First-principles data

## F interstitial in low-density amorphous InGaZnO4 (5.24 g/cm³), charge state -1, F⁻ ion bound to Ga (1.96 Å), In (2.38 Å) and In (2.54 Å)
r²SCAN results
remark: a learned potential made the glass
highest harmonic wavenumber of the defect's atoms, with the host held: 385 cm-1
Bader charge of that F: -0.81 e

## Ag segregated to the coincidence interface between Cu(111) and C-terminated 3C-SiC(-1-1-1), one impurity atom per 0.72 nm², near-coincidence match of 13:9 surface cells, in-plane rotation 13.9°, misfit accommodated by straining SiC -1.4% and -1.4%
GGA-PBEsol results
remark: the same calculation in r2SCAN missed its lab check; an idealized interface, with no sites tried inside the SiC
Rice-Wang change in the work of separation per solute atom (negative if embrittling) (solute on the Cu fracture surface): -0.50 eV

## gas-phase ion-pair formation e⁻ + Co(CO)(NO)(NCMe) → Co(CO)(NO)⁻ + MeCN⁺ + e⁻, NCMe: acetonitrile
ωB97M-V//ωB97X-D3(BJ) results
remark: not checked against measurements; spin-contaminated
thermochemical threshold energy at 0 K: 11.42 eV

## ligand substitution [Pd(H2O)4]²⁺ + C2H7NO ⇄ [Pd(C2H7NO)(H2O)2]²⁺ + 2 H2O in aqueous medium, ligand, in any protonation state: ethanolamine
ωB97M-V/C-PCM//B3LYP-D4 with no outer waters results
remark: the same calculation in ωB97M-V/SMD missed its lab check
log10 of the binding constant at 25 °C: 20.3